DFT results

- Y$_2$La$_2$Si$_3$ (P$\bar{6}$m2): DFT-LDA density of states within about 0.2 eV of the Fermi level 0.946 states/eV per atom
- Ni$_3$PdGe$_2$Si$_2$ (Pm): rev-vdW-DF2 density of states within about 0.2 eV of the Fermi level 0.295 states/eV per atom
- InTe$_2$ (P$\bar{3}$m1), -1% biaxial strain in the (001) plane: DFT (PBE) density of states within about 0.2 eV of the Fermi level 0.585 states/eV per atom, energy relative to the unstrained cell 1.331 meV/atom, mean in-plane stress, positive in tension -0.627 GPa
- ReSeTe, 2D sheet: r2SCAN+SOC density of states within about 0.2 eV of the Fermi level 0.590 states/eV per atom
- Mo: DFT (PBEsol) density of states within about 0.2 eV of the Fermi level 0.618 states/eV per atom, mean Fermi velocity 7.959 10⁵ m/s, energy relative to the fcc structure -434.3 meV/atom
- ordered Ta$_{0.5}$Nb$_{0.5}$C (P$\bar{6}$m2): r2SCAN meta-GGA density of states within about 0.2 eV of the Fermi level 0.425 states/eV per atom, mean Fermi velocity 6.222 10⁵ m/s
- NbZrSr$_2$O$_6$ (I4/m): DFT (PBE) density of states within about 0.2 eV of the Fermi level 0.238 states/eV per atom
- HfB2 (P6/mmm), on the lattice of TiB2: r2SCAN meta-GGA density of states within about 0.2 eV of the Fermi level 0.089 states/eV per atom, shear modulus (Hill average) 364.0 GPa, Young's modulus (Hill average) 858.2 GPa, elastic constant C11 909.7 GPa, elastic constant C12 147.8 GPa, elastic constant C13 282.8 GPa [experiment: unstrained HfB2 (P6/mmm): shear modulus 228 GPa; unstrained HfB2 (hexagonal, P6/mmm): Young's modulus 480 GPa]
- Sn$_4$Li$_3$Pt (P2/m): DFT-LDA density of states within about 0.2 eV of the Fermi level 0.373 states/eV per atom
- Si2VMo2N5 (R3m): DFT-LDA density of states within about 0.2 eV of the Fermi level 0.449 states/eV per atom
- GeSc$_2$SeTe$_3$ (R3m): rev-vdW-DF2 density of states within about 0.2 eV of the Fermi level 0.169 states/eV per atom
- SnNi$_2$MnS$_6$ (Cm), +3% biaxial strain in the (001) plane: DFT-LDA density of states within about 0.2 eV of the Fermi level 0.541 states/eV per atom
- dhcp Al (P63/mmc), started as P63/mmc: r2SCAN meta-GGA density of states within about 0.2 eV of the Fermi level 0.362 states/eV per atom, mean Fermi velocity 13.77 10⁵ m/s, shear modulus (Hill average) 40.21 GPa, Young's modulus (Hill average) 105.3 GPa, elastic constant C11 152.1 GPa, elastic constant C12 64.31 GPa [experiment: Al (Fm-3m): shear modulus 26 GPa (typical value); Al (face-centered cubic, Fm-3m): Young's modulus 71 GPa]
- VWCN (R3m): r2SCAN meta-GGA density of states within about 0.2 eV of the Fermi level 0.424 states/eV per atom, mean Fermi velocity 4.648 10⁵ m/s
- Sn$_2$Cd$_3$Pt$_3$ (Pmm2), +3% biaxial strain in the (001) plane: DFT (PBE) (remark: doubtful) density of states within about 0.2 eV of the Fermi level 0.364 states/eV per atom
- Cd2STe (P4/mmm): r2SCAN meta-GGA density of states within about 0.2 eV of the Fermi level 0.137 states/eV per atom
- InB$_2$N$_2$P (Imm2): DFT-LDA density of states within about 0.2 eV of the Fermi level 0.084 states/eV per atom
- ReTiS$_4$ (P$\bar{6}$m2), at 6 GPa: r2SCAN+rVV10 density of states within about 0.2 eV of the Fermi level 0.774 states/eV per atom
- LaZrBr2, sheet, +2.4% biaxial strain in its plane: DFT (PBE) density of states within about 0.2 eV of the Fermi level 1.202 states/eV per atom, energy relative to the unstrained cell 7.426 meV/atom, mean in-plane stress, positive in tension 1.557 N/m
- Cu3Au-type SnPt$_3$, at 2.5 GPa: DFT (PBEsol) density of states within about 0.2 eV of the Fermi level 0.298 states/eV per atom, mean Fermi velocity 3.129 10⁵ m/s
- Al$_2$PBi (R3m): SCAN (remark: doubtful) density of states within about 0.2 eV of the Fermi level 0.021 states/eV per atom
- PtVHfTe$_6$ (P3m1), +1.5% biaxial strain in the (0001) plane: DFT-LDA density of states within about 0.2 eV of the Fermi level 0.533 states/eV per atom, spin polarisation near the Fermi level 53.28 %, largest spin moment on one atom 1.516 μB
- AuInTeSe (R3m): LAK density of states within about 0.2 eV of the Fermi level 0.515 states/eV per atom, mean Fermi velocity 5.836 10⁵ m/s
- NbSiAs (P4/nmm): r2SCAN meta-GGA density of states within about 0.2 eV of the Fermi level 0.185 states/eV per atom
- Al$_5$AuW$_2$ (P4/mmm), at 15 GPa: SCAN density of states within about 0.2 eV of the Fermi level 0.152 states/eV per atom
- PbZn4Se5 (I4/mmm), at 6 GPa: DFT (PBEsol) density of states within about 0.2 eV of the Fermi level 0.197 states/eV per atom
- Sn$_2$CuPdAg$_4$ (Pm), +1.5% biaxial strain in the (001) plane, other dimensions held: vdW-DF-C09 density of states within about 0.2 eV of the Fermi level 0.300 states/eV per atom
- Ir: r2SCAN meta-GGA density of states within about 0.2 eV of the Fermi level 0.882 states/eV per atom, mean Fermi velocity 8.176 10⁵ m/s
- Pt5InSi (P4/mmm): DFT (PBEsol) density of states within about 0.2 eV of the Fermi level 0.434 states/eV per atom
- Co$_5$Y (P6/mmm): SCAN density of states within about 0.2 eV of the Fermi level 1.125 states/eV per atom, spin polarisation near the Fermi level -77.23 %, largest spin moment on one atom 1.739 μB [experiment: ordered moment 1.72 μB (CaCu5 type, for Co, 3g site, neutron diffraction)]
- PtMoTe$_4$ (P$\bar{6}$m2): rVV10 density of states within about 0.2 eV of the Fermi level 0.489 states/eV per atom
- NbHfPb$_2$O$_6$ (P4/mmm): DFT (PBEsol) density of states within about 0.2 eV of the Fermi level 0.353 states/eV per atom